First-principles data

## SiH₂I₂(a) → SiH₂I(a) + I(a) on the Mo(111) facet
r2SCAN+rVV10//rev-vdW-DF2 results
remark: the same calculation in rev-vdW-DF2 missed its lab check; it probably has a faster way to split; the saddle is mainly another motion than the bond's breaking; a reactant or product has no intact minimum; further bonds break past the saddle
activation barrier from the adsorbed reactant: 0.01 eV
energy of the transition state relative to the gas-phase reactant: -1.36 eV

## CCHCHC(C)C* → CCHCHCC* + C* on O-precovered Ir(211) (3.7 O/nm²), 1.09 nm² cell
RPBE//rev-vdW-DF2 results
remark: the layer rearranges into a higher form than its reference, and a lower one may exist
activation barrier from the adsorbed reactant: 1.42 eV
reverse activation barrier from the separately adsorbed products: 1.71 eV
energy of the transition state less that on the clean surface, both relative to the gas: 1.65 eV

## the reaction Si3H8* → SiH3SiH2SiH2* + H* on Si-terminated NiSi2(111) precovered with 15.6 Si per nm², 1.15 nm² cell
harmonic transition-state theory on rev-vdW-DF2 results
remark: this method missed its lab check on clean surfaces' barriers
log10 of the forward rate constant in s⁻¹ (200 °C): 4.8
log10 of the forward rate constant in s⁻¹ (300 °C): 6.1
log10 of the forward rate constant in s⁻¹ (400 °C): 6.9
log10 of the reaction probability per collision from the gas (300 °C): -6.7

## monoclinic HfO2 (space group P21/c), Nb on Hf's site next to interstitial O, charge -2, spin 1/2, about C1 symmetry, nucleus: Hf with 7 O at 2.04 to 2.24 Å, 4.14 Å from the atom with the most spin
PBEsol on HSE06 geometries results
remark: hardly checked against measurements for such a metal; the isotropic part lacks core polarization
isotropic ¹⁷⁷Hf hyperfine coupling a: 5.05 MHz
axial ¹⁷⁷Hf hyperfine coupling b (A∥ = a + 2b): 0.44 MHz

## reaction Ru(chd)(CO)₃* → Ru(cyclo[CH₂CHCHCHCHCH])(CO)₃* + H* on Ru(10-15) precovered with 5.9 NH per nm², 1.69 nm² cell, chd: 1,3-cyclohexadiene
harmonic transition-state theory on optB88-vdW//rev-vdW-DF2 results
remark: the same calculation in rev-vdW-DF2 missed its lab check on clean surfaces' barriers; the layer rearranges into a higher form than its reference, and a lower one may exist; the search may have missed a lower arrangement of the layer; DFT didn't follow the whole path; may be too fast, as any rise to the separated fragments isn't counted
log10 of the reaction probability per collision from the gas (300 °C, if the layer doesn't block it): 0.0

## 4H-SiC (space group P63mc), Si on C's site next to a vacancy of C, 4H polytype, charge -1, C1 symmetry, local vibrational mode: the highest of 2, mainly a stretch of Si-Si, in a phonon gap
r2SCAN results
share of the mode's kinetic energy (on the defect's Si): 0.42
share of the mode's kinetic energy (on a Si 2.16 Å from the defect's Si): 0.28
share of the mode's kinetic energy (on a Si 2.17 Å from the defect's Si): 0.10
share of the mode's kinetic energy (on a Si 2.20 Å from the defect's Si): 0.03
angle of the motion from the c axis (for the defect's Si): 19 degrees

## interstitial O near the interface of amorphous HfO2 on amorphous InGaZnO4, 3.2 Å into the amorphous HfO2 from interface 2, bonded to 1 Hf + 1 O at charge +2, bonded to 1 Ga + 2 In + 1 Zn at charge -2
HSE06 results
remark: one site in one model; the defect moves or rebonds away from this site; its depth differs with its charge; this method missed its lab check
isotropic O-17 hyperfine coupling of the atom with the most spin (charge state -1): -81.0 MHz

## ferroelectric o-phase (Pca21) Hf₀.₅Zr₀.₅O₂ (001) layer between two grounded Ti-terminated TiN (111) contacts, 8 cation planes thick, ordered alloy, rock-salt TiN strained to fit the film, abrupt single-domain model, polarization counted from cubic fluorite, with 1/2 O added for each outermost cation at its top interface, polarized toward the top interface
r2SCAN+rVV10 results
remark: not checked against measurements; electrons in the film probably pin an interface's barrier; the reference film became distorted at an interface
shift of the top interface's electron barrier from the stoichiometric interface's: 0.09 eV

## (10-10) face of AlN whose topmost Al atoms each carry one NH₂ and whose topmost N atoms each carry one H, band of the bend of NH bonded to three Al (the 4th highest in wavenumber of 4 such; one mode per cell) at the reacting site after the step N-H* + HfCl4 → N-HfCl3* + HCl, 0.9 nm² cell
rev-vdW-DF2 results
remark: the product may have lower forms
harmonic wavenumber: 908 cm-1

## the aqueous cleavage of the Si-Si bond of Si(SiH3)(OH)2-SiH3 (a cluster model of silicon) by HF2⁻, 4 further explicit waters, etchant at 1 mol/L, associative path
ωB97M-V/C-PCM//B3LYP-D4 results
remark: this method missed its lab check; the change with temperature is unreliable
log10 of the Eyring rate per bond in s⁻¹ (80 °C, 1 mol/L of etchant): 5.1

## amorphous indium gallium oxide with an atomic In:Ga ratio of 1:2, O atom (of a hydroxyl; neighbours Ga at 1.96 Å (which has 5 O), In at 2.18 Å (6 O), In at 2.60 Å (4 O); H at 0.979 Å; 0.98 Å from the defect) at interstitial H (charge -1; as a hydroxyl; nearest metals Ga at 2.5 Å, In at 2.7 Å, Ga at 3.1 Å, In at 3.2 Å and Ga at 3.2 Å)
LAK ΔSCF on r2SCAN geometries results
remark: a learned potential made the glass; the structure isn't a minimum in HSE06; metals trap two of the electrons, and in HSE06 such forms are almost never as stable as charge +1; includes a lasting rearrangement of the glass; without the cell's charged background, about 0.2 eV higher per unit of positive charge
core-level O 1s binding-energy shift (relative to its element's mean in the defect-free film): 0.84 eV

## low-cristobalite SiO₂(101) carrying 4.9 single silanol (≡Si–OH) sites per nm², etch step (*CH2)Si(CH3)3 + HF(g) + H2O(g) → *CH3 + H2O(g) + SiF(CH3)3(g) (HF breaking the last Si-C back bond, with H2O as the proton's relay), 1.63 nm² cell
r2SCAN+rVV10 results
change in the cell's outward dipole (after the step, with any gaseous product gone, from the surface before the step): -0.01 e Å

## interstitial O in amorphous Ga-Zn oxide (Ga:Zn = 2:1), at a site where it rests at charge 0 as a peroxide ion, with O bonded to Ga at 1.89 Å, Ga at 2.00 Å, Zn at 2.45 Å, and O bonded to Zn at 1.97 Å, Ga at 2.07 Å
HSE06 (relaxed in HSE06) results
remark: a learned potential made the glass; not checked against measurements, and a related check on crystals missed; one site in one model
effective correlation energy U: -0.83 eV

## gaseous TaCl4(NiPr2)⁻, doublet, anion of: tetrachloro(diisopropylamido)tantalum
ωB97X-D3(BJ) results
zero-point energy: 5.455 eV

## monoclinic ZrO₂, defect pair of a Nb-for-Zr substitution and a F-for-O substitution, charge 0, spin 1, on the O site with 3 Zr at a mean 2.09 Å, about C1 symmetry, nucleus: O with 3 Zr at 2.14 to 2.27 Å and 1 Nb at 2.28 Å, 2.28 Å from the atom with the most spin
HSE06 results
principal ¹⁷O hyperfine value (smallest in size): -0.28 MHz
principal ¹⁷O hyperfine value (middle in size): -1.10 MHz
principal ¹⁷O hyperfine value (largest in size): 3.27 MHz
core-polarization part of the isotropic ¹⁷O hyperfine coupling: 0.64 MHz

## substitutional Cl at the O site in a-InGaZnO with In:Ga:Zn = 4:1:1, at an O site originally bonded to Zn at 1.96 Å, In at 2.09 Å, In at 2.14 Å, In at 2.20 Å
HSE06 results
remark: a learned potential made the glass; not checked against measurements; one site in one model; includes a lasting rearrangement of the glass
Fermi level, counted upwards from the conduction band minimum, at which the ion takes two electrons and parts into a neutral O vacancy and a distant ion (charge +1): 0.77 eV